Compound & Space group & Method & Result & experimental value \\
\hline
yttrium iron boride (YFeB$_2$) & Pnma, #62 & r2SCAN & crystal density 5.84 g/cm³; decomposition energy (negative if stable) 61 meV per atom; energy of cohesion 5.71 eV/atom; electronic DOS g(E$_F$) 0.27 per eV per atom & - \\
AuS & P21/c & r²SCAN+rVV10 & crystal density 9.06 g/cm³; decomposition energy (negative if stable) 7 meV per atom; energy of cohesion 3.53 eV/atom & - \\
Ti$_8$C$_3$N$_4$ & C2/m, #12 & r2SCAN & crystal density 5.08 g/cm³; decomposition energy (negative if stable) 26 meV per atom; energy of cohesion 6.80 eV/atom; electronic DOS g(E$_F$) 0.26 per eV per atom & - \\
barium cadmium niobium oxide (Ba$_2$CdNbO$_6$) & I4/m, #87 & r2SCAN & crystal density 6.49 g/cm³; energy of cohesion 5.45 eV/atom; electronic DOS g(E$_F$) 0.354 per eV per atom & - \\
Li$_4$LuSc$_3$C$_2$O$_4$ & C2/m, #12 & r2SCAN & crystal density 4.74 g/cm³; decomposition energy (negative if stable) 27 meV per atom; energy of cohesion 5.55 eV/atom & - \\
barium lead titanium oxide (BaPbTi$_2$O$_6$) & R3m, #160 & r2SCAN & crystal density 6.97 g/cm³; decomposition energy (negative if stable) 8 meV per atom; energy of cohesion 6.09 eV/atom & - \\
Mg10Ti4TaCO9N5 & P3m1 & r2SCAN & crystal density 4.89 g/cm³; decomposition energy (negative if stable) 25 meV per atom; energy of cohesion 5.78 eV/atom; electronic DOS g(E$_F$) 0.14 per eV per atom & - \\
(PH$_4$)Br·3HF & R3, #146 & r²SCAN+rVV10 & crystal density 2.06 g/cm³; decomposition energy (negative if stable) 49 meV per atom; energy of cohesion 2.91 eV/atom & - \\
Li2Pd2Be7B & R3m & r2SCAN & crystal density 4.55 g/cm³; decomposition energy (negative if stable) 25 meV per atom; energy of cohesion 3.97 eV/atom; electronic DOS g(E$_F$) 0.15 per eV per atom & - \\
silver telluride (AgTe) & Pbca, #61 & r²SCAN+rVV10 & crystal density 7.23 g/cm³; decomposition energy (negative if stable) 14 meV per atom; energy of cohesion 2.88 eV/atom & AgTe (empressite, Pnma): density 7.51 g/cm³ (natural massive mineral) \\
Sr3PbO4 & I-43m & r2SCAN & crystal density 6.34 g/cm³; decomposition energy (negative if stable) 14 meV per atom; energy of cohesion 4.96 eV/atom & - \\
YSbO3 & Pnma & r²SCAN+rVV10 & crystal density 5.89 g/cm³; decomposition energy (negative if stable) 149 meV per atom; energy of cohesion 5.76 eV/atom & - \\
rock-salt LaO & Fm-3m & r2SCAN & crystal density 7.50 g/cm³; decomposition energy (negative if stable) 13 meV per atom; electronic DOS g(E$_F$) 0.51 per eV per atom & - \\
thallium copper hafnium telluride (TlCuHfTe$_3$) & Pnma, #62 & r²SCAN+rVV10 & crystal density 8.24 g/cm³; decomposition energy (negative if stable) -8 meV per atom; energy of cohesion 4.07 eV/atom & - \\
Mg$_5$Tl$_2$Ga intermetallic & I4/mcm, #140 & r2SCAN & crystal density 5.65 g/cm³; decomposition energy (negative if stable) 31 meV per atom; energy of cohesion 2.02 eV/atom; electronic DOS g(E$_F$) 0.37 per eV per atom & - \\
InBO2 & R3c & r2SCAN & crystal density 4.04 g/cm³; decomposition energy (negative if stable) 149 meV per atom; energy of cohesion 5.43 eV/atom & - \\
lanthanum zinc silicide (LaZn$_2$Si$_2$) & I4/mmm, #139 & r2SCAN & crystal density 5.81 g/cm³; decomposition energy (negative if stable) 33 meV per atom; energy of cohesion 3.71 eV/atom; electronic DOS g(E$_F$) 0.35 per eV per atom & - \\
ScAlRhTa$_3$O$_6$F$_{12}$ & P$\bar{1}$, #2 & r²SCAN+rVV10 & crystal density 4.74 g/cm³; decomposition energy (negative if stable) 165 meV per atom; energy of cohesion 5.94 eV/atom & - \\
VSbO$_5$ & C2/c, #15 & r²SCAN+rVV10 & crystal density 4.25 g/cm³; energy of cohesion 5.15 eV/atom & - \\
Al$_3$Si$_{10}$P$_3$ & Pmm2, #25 & r²SCAN+rVV10 & crystal density 2.33 g/cm³; decomposition energy (negative if stable) 48 meV per atom; energy of cohesion 4.60 eV/atom & - \\
LaCo4Sn3Sb9 & R3 & r²SCAN+rVV10 & crystal density 8.09 g/cm³; decomposition energy (negative if stable) -11 meV per atom; energy of cohesion 3.80 eV/atom & - \\
hafnium nickel germanide (Hf$_3$NiGe$_3$) & C2/m, #12 & r2SCAN & crystal density 11.43 g/cm³; decomposition energy (negative if stable) 17 meV per atom; energy of cohesion 5.78 eV/atom; electronic DOS g(E$_F$) 0.42 per eV per atom & - \\
BaPd3Hf4O12 & Im-3 & r²SCAN+rVV10 & crystal density 9.26 g/cm³; decomposition energy (negative if stable) 111 meV per atom; energy of cohesion 6.57 eV/atom & - \\
La3Rh9SiB5 & P-62m & r2SCAN & crystal density 9.26 g/cm³; energy of cohesion 6.11 eV/atom; electronic DOS g(E$_F$) 0.374 per eV per atom & - \\
(SF$_3$)(BF$_4$) (trifluorosulfonium tetrafluoroborate) & R3m, #160 & r²SCAN+rVV10 & crystal density 2.32 g/cm³; decomposition energy (negative if stable) 15 meV per atom; energy of cohesion 4.11 eV/atom & - \\
WMo$_2$Tc$_3$Al intermetallic & P4$_2$/mmc, #131 & r2SCAN & crystal density 11.09 g/cm³; decomposition energy (negative if stable) 123 meV per atom; energy of cohesion 6.04 eV/atom; electronic DOS g(E$_F$) 0.71 per eV per atom & - \\
NaGaSn$_2$ intermetallic & Pna2$_1$, #33 & r2SCAN & crystal density 5.11 g/cm³; decomposition energy (negative if stable) 49 meV per atom; energy of cohesion 2.77 eV/atom; electronic DOS g(E$_F$) 0.02 per eV per atom & - \\
lithium magnesium boride (LiMgB$_4$) & P6/mmm, #191 & r2SCAN & crystal density 2.22 g/cm³; energy of cohesion 4.78 eV/atom; electronic DOS g(E$_F$) 0.215 per eV per atom & - \\
Y$_2$Fe$_3$Co intermetallic & R$\bar{3}$m, #166 & r2SCAN & crystal density 6.81 g/cm³; decomposition energy (negative if stable) 41 meV per atom; energy of cohesion 4.54 eV/atom; electronic DOS g(E$_F$) 0.29 per eV per atom & - \\
calcium yttrium telluride (CaYTe$_2$) & P$\bar{3}$m1, #164 & vdW-DF-cx & crystal density 5.39 g/cm³; decomposition energy (negative if stable) 19 meV per atom; electronic DOS g(E$_F$) 0.36 per eV per atom & - \\
AcCdIn intermetallic & P6$_3$mc, #186 & r²SCAN+rVV10 & crystal density 8.37 g/cm³; decomposition energy (negative if stable) -41 meV per atom; energy of cohesion 3.17 eV/atom; electronic DOS g(E$_F$) 0.11 per eV per atom & - \\
CaMgAg$_4$ intermetallic & F$\bar{4}$3m, #216 & r2SCAN & crystal density 6.68 g/cm³; decomposition energy (negative if stable) 31 meV per atom; energy of cohesion 2.74 eV/atom; electronic DOS g(E$_F$) 0.47 per eV per atom & - \\